DFT results

rev-vdW-DF2 gives the band of the symmetric Ge-H stretch of GeH3 bonded to Sn (one mode per cell) at the reacting site after the step Ge2H6(g) → GeH3* + GeH3* (at the two atoms of one dimer (bare Si and bare Sn)) on otherwise H-passivated Si(001)-(2×1) surface (supercell cross-section 2.4 nm²) (remark: the product may have lower forms) a band position (harmonic approximation) of 2041 cm⁻¹. r²SCAN predicts that interstitial F neighboring a Si substitutional on Ga in wurtzite gallium mononitride (charge 0, Cs symmetry, local vibrational mode: the 3rd highest of 10 found about its light atoms) (remark: further local modes may be missing; may lie within the host's longitudinal optical band) has a harmonic wavenumber ν̃ of 780 cm⁻¹ and a harmonic frequency with the defect's ²⁸Si replaced by ³⁰Si of 779 cm⁻¹. rev-vdW-DF2 gives the band of the antisymmetric C-H stretch of CH3 bonded to C (4 modes per cell) at the reacting site after the step ZnEt2 → ZnEt* + Et* on clean Ru(0001) (supercell cross-section 1.0 nm²) (remark: such values missed their lab check in r2SCAN+rVV10; the product may have lower forms) an ω$_{harm}$ (intensity-weighted mean) of 2962 cm⁻¹. PBEsol predicts that the band of the antisymmetric Zn-O stretch of O bonded to Al and two Zn (mixed with the skeletal bend at Al bonded to two Cl and two O; one mode per cell) at the reacting site before the step O-H* + O-AlCl2* → (O)2AlCl* + HCl (earlier: AlCl3 monomer binds at O-H and loses Cl as HCl) on amorphous InGaZnO$_4$ with 6.9 OH/nm² (supercell cross-section 1.2 nm²) (remark: such values missed their lab check in r2SCAN+rVV10; one small patch, and a learned potential made the glass; other bonds also changed, which the equation doesn't show) has a band position (harmonic approximation) of 462 cm⁻¹. RPBE at r2SCAN's lattice predicts that a Te vacancy neighboring an Al substitutional on Zn in zinc telluride (ZnTe) (space group F-43m, #216) (charge +1, Cs symmetry, local vibrational mode: the highest of 4) (remark: the structure may be metastable in r2SCAN) has a vibrational wavenumber in the harmonic approximation using a cell with 64 sites and a single k point of 264 cm⁻¹. rev-vdW-DF2 predicts that the band of the Si-O stretch of OH bonded to Si (the lower in wavenumber of 2 such; 5 modes per cell) on α-quartz SiO$_2$(10-10) with 7.6 vicinal silanols per nm² (supercell cross-section 1.3 nm²) (remark: such values missed their lab check in r2SCAN+rVV10) has an ω$_{harm}$ (intensity-weighted mean) of 869 cm⁻¹. HSE06-D3(BJ) predicts that the band of the Si-Cl stretch of Cl bonded to Si (one mode per cell) at the reacting site after the step N-H* + SiMe3Cl → N-SiMe2Cl* + CH4 on β-Si$_3$N$_4$(0001) with 6.0 NH$_2$/nm² and 6.0 NH/nm² (supercell cross-section 1.5 nm²) (remark: such values missed their lab check in r2SCAN+rVV10; the product may have lower forms; less sure, as it couples to atoms that were held) has a band position (harmonic approximation) of 466 cm⁻¹. PBEsol gives the band of the Hf-Cl stretch of Cl bonded to Hf (one mode per cell) at the reacting site after the step O-H* + O-HfCl3* → (O)2HfCl2* + HCl (earlier: HfCl4 binds at O-H and loses Cl as HCl; one surface proton had also moved) on OH-terminated monoclinic HfO$_2$(001) (7.6 bridging OH nm⁻²) (supercell cross-section 1.1 nm²) (remark: such values missed their lab check in r2SCAN+rVV10; the product may have lower forms; less sure, as it couples to atoms that were held) a band position (harmonic approximation) of 366 cm⁻¹. PBEsol at r2SCAN's lattice gives interstitial H neighboring a Mg substitutional on In in zinc-blende indium monophosphide (charge 0, C3v symmetry, local vibrational mode: the 2nd highest of 8, shared by the defect's H and Mg, 2-fold degenerate) (remark: the cell may be too small) a vibrational wavenumber in the harmonic approximation using a cell with 64 sites and a single k point of 446 cm⁻¹. r2SCAN+rVV10 gives the band of the twist of CH2 bonded to C and Ir (mixed with the bend of CH bonded to two C, Ir and Pt; one mode per cell) at the reacting site after the step Pt(MeCp)Me3 → C9H15Pt* + H* (Pt(MeCp)Me3 dissociates at a C-H bond of the ring's methyl) on clean Ir(111) (supercell cross-section 1.0 nm²) (remark: such values missed their lab check in r2SCAN+rVV10; the product may have lower forms) a band position (harmonic approximation) of 1016 cm⁻¹ and a harmonic frequency with H replaced by D of 770 cm⁻¹. PBEsol at r2SCAN's lattice gives a La substitutional on Al neighboring a C substitutional on Al in α-aluminum(III) oxide (charge +2, C1 symmetry, local vibrational mode: the 2nd highest of 3) (remark: its lab check passed, but had no case like this) a harmonic wavenumber ν̃ of 1393 cm⁻¹. r2SCAN+rVV10 gives the band of the bend of CH bonded to two C and Co (mixed with the C-C stretch of CH bonded to two C and Co; the 3rd highest in wavenumber of 6 such; 2 modes per cell) at the reacting site after the step CoCp(CO)2 → Co(C5H5)(CO)* + CO* on clean Mo(110) (supercell cross-section 1.1 nm²) (remark: such values missed their lab check in r2SCAN+rVV10; the product may have lower forms) an ω$_{harm}$ (intensity-weighted mean) of 1062 cm⁻¹.